Calculations on PdRhZr (space group #65) with r²SCAN yield an interband contribution to ε2 at 3 eV of 24 and an interband contribution to ε2 at 5 eV of 11.
Calculations on La5Rh3In2 (space group I213) with r²SCAN yield a volume per atom of 26.6 Å³/atom.
Calculations on C7H14O6 (space group C2) with HSE yield a computed band gap of 6.63 eV.
With r²SCAN, we obtain for ScAg3Au (space group Cm) an average Bader charge of Sc of 1.63 e, an average Bader charge of Ag of -0.27 e and an average Bader charge of Au of -0.84 e.
With r2SCAN+U, we obtain for Ti3La3O8Se2 (space group #11) an elastic constant C11 of 155 GPa, an elastic constant C12 of 74.4 GPa, an elastic constant C13 of 83.1 GPa, an elastic constant C22 of 198 GPa, an elastic constant C23 of 86.5 GPa and an elastic constant C33 of 160 GPa.
With r2SCAN shifted to the HSE06 gap, we obtain for Bi2PrO4I (space group #123) (remark: 4f levels left out) a computed excess of the optical onset over the energy gap of 0.47 eV, a threshold energy for direct absorption of 10 per micrometer of 3.41 eV, an absorption coefficient at 589 nm from direct transitions of 0.00 per μm and a photovoltaic efficiency limit of a 0.5 μm film from direct optical transitions of 9.7 %.
With r²SCAN, we obtain for LiCu2Se2 (space group P-3m1) a copper 3d occupation number per atom of 9.7, a normalized first moment of the occupied Cu 3d projected density of states about EF of -2.33 eV, a selenium 4p occupation number per atom of 5.0 and a normalized first moment of the occupied Se 4p projected density of states about EF of -3.38 eV.
With r²SCAN, we obtain for Ta3Ba2KO10 (space group #123) an oxygen 2p occupation number per atom of 5.0 and a barycentre of the filled part of the O 2p band referenced to the valence band edge Ev of -2.08 eV.
Calculations on Y2Mn2C3 (space group C2/m) with r²SCAN yield a ρλ along the worst axis of 54.8 ×10⁻¹⁶ Ω m².
With r²SCAN, we obtain for Zr6AuAl (space group P4/mmm) (remark: metallic, and in good metals electrons carry most of the heat) a Pugh's ductility index (B/G) of 2.49, a speed of sound (longitudinal) of 4.68 km/s, a sound velocity vT (shear mode) of 2.40 km/s, a Debye velocity of 2.68 km/s, a Debye temperature of 290 K and a minimum lattice thermal conductivity of 0.69 W/(m K).
With r²SCAN, we obtain for In2RhSc (space group #139) an unscreened Drude plasma frequency ħω_p of 4.51 eV, a minimum unscreened plasma energy over polarizations of 4.39 eV, a ħω of the lowest plasmon of 12.16 eV, a localized surface plasmon resonance quality factor −ε1/ε2 at 633 nm of 0.35, a solar absorptance of an opaque sample of 35 % and a luminous transmittance T_lum for a 10 nm thin film of 20 %.
With r2SCAN+rVV10, we obtain for C23H13Cl2NO (space group #2) a shortest H–O distance of 1.03 Å, a shortest C–H distance of 1.08 Å, a shortest C–N distance of 1.29 Å, a shortest C–O distance of 1.33 Å, a nearest-neighbour C–C distance of 1.36 Å and a shortest C–Cl distance of 1.73 Å.